ditantalum nitride (11-2-1) with a nickel monoboride (010) overlayer
functional: r²SCAN+rVV10
work of separation W_sep: 3.78 J m-2
shortest interatomic distance across the interface: 2.07 Å
contact potential difference Φ(NiB) − Φ(Ta2N): 0.904 eV